* Mo4Cr3 intermetallic in I4/mmm, (100) facet, 4.5-Å-thick slab: hybrid DFT (HSE06) (remark: doubtful) density of states N(E) averaged over approximately EF ± 0.2 eV 0.603 states/eV per atom
* Ti2Mo3 intermetallic in R-3m, (11-20) facet, 8.8-Å-thick slab: DFT (LDA) electron work function 4.96 eV
* vacancy-ordered double perovskite Cs2TeBr6 in Fm-3m, Se substituting for Br, 1 in 24: optPBE-vdW substitution energy E_sub 2.33 eV
* diindium pentatelluride(II), two-dimensional (2D) nanosheet, N = 2 layers: r2SCAN+D3(BJ) (remark: doubtful: the cells may differ in a second way, such as a distortion that only some of them made, so their differences needn't come from the stated change) cleavage energy Ecl 0.31 J/m2
* stannite-type MgCu2SnSe4, neutral Se vacancy, cell size N_atoms = 32: DFT (r2SCAN) average outward movement of the atoms coordinating the defect site 0.584 Å, displacement d_max of the most displaced host atom 1.785 Å
* vanadium selenide (V5Se4) in I4/m, (101) facet, 6.2-Å-thick slab: DFT (PBEsol) electron work function 3.94 eV
* cesium magnesium chromium hydride (Cs2MgCrH6) in P-3m1: hybrid DFT (HSE06) E_f -0.24 eV atom⁻¹
* Pd5Zn4Al in P4/mmm, (110) surface, 8.6 Å film: DFT (r2SCAN) surface formation energy 1.30 J/m2
* hafnium zirconium iridium boride (HfZrIr6B) in F-43m: mBEEF cell volume per atom 14.1 A^3/atom
* Pt4NiAg intermetallic in P4/mmm, (101) facet, 10.7-Å-thick slab: DFT (r2SCAN) average nearest-neighbour interatomic distance 2.627 Å, film thickness measured between the outermost atomic centers 9.621 Å, smallest interatomic separation 2.530 Å
* CuRhF6 in P-31c, neutral Rh-on-Cu antisite, 48-atom cell: DFT (r2SCAN) average outward movement of the atoms coordinating the defect site 0.031 Å, displacement d_max of the most displaced host atom 0.065 Å
* Ag4SiCO6 in Pm: vdW-DF2 (remark: doubtful: the gap is so narrow that the bands may be crossed or inverted) computed band-gap energy 0.08 eV
* Ti2Nb2In, (010) film, about 11 Å thick (on the ordered crystal's own axes), with Al for the outermost In: DFT (r2SCAN) (remark: doubtful) total magnetic moment per atom 0.08 μB per atom
* Hf3Sb in P1: hybrid DFT (HSE06) density of states N(E) averaged over approximately EF ± 0.4 eV 0.464 states/eV per atom
* lanthanum nickel oxide (La2Ni2O5) in P42/m, (101) facet, 8.3-Å-thick slab: PBEsol+U (remark: doubtful: it includes the strain energy of another functional's geometry) surface formation energy 1.40 J/m2
* CoNi3Cu2 intermetallic, (0001)-oriented slab, with a thickness of about 12 Å: DFT (PBEsol) total magnetic moment per atom 0.53 μB per atom
* cesium copper bismuth sulfide (CsCuBi2S4) in Cmcm, Cl incorporated on the S sublattice (next to 2 Cu), doped with 12.5% chlorine: DFT (PBEsol) computed widest DOS gap near the Fermi level EF 0.646 eV, computed occupied-unoccupied gap 0.000 eV
* Ga3AlN4 in P3m1, C substituting for N (site 8 of 8), 4.17% C: DFT (r2SCAN) cell length a 3.172 Å, cell parameter along the c axis 20.66 Å, average nearest-neighbor distance at the 4-coordinate dopant site 1.969 Å, change in average atomic volume 0.718 %
* YbGa2Al2 intermetallic in I4/mmm, (100) facet, 6.2-Å-thick slab: TM (remark: doubtful: the cell isn't fully relaxed) surface formation energy 1.24 J/m2
* 1T-niobium ditelluride, two-dimensional (2D) nanosheet, N = 2 layers: HISS electron work function 4.84 eV
* ordered In0.5Ga0.5P0.75As0.25, (11-20)-oriented slab, ~10 Å thick, indexed on the ordered crystal's axes, outermost As replaced by Sb: HISS computed band-gap energy 2.09 eV
* manganese carbide (Mn4C) in Pm-3m, neutral Mn vacancy (12-fold site), cell size N_atoms = 40: DFT (r2SCAN) density of states N(E) averaged over approximately EF ± 0.4 eV 0.768 states/eV per atom, spin polarization near EF -29.76 %
* PdCoNiRhO6 in R3: DFT (PBEsol) total magnetic moment per atom 0.19 μB per atom
* Co3Ga2Al intermetallic in P4/mmm: r2SCAN+rVV10 (remark: doubtful: it includes the strain energy of another functional's geometry) E_f -0.31 eV atom⁻¹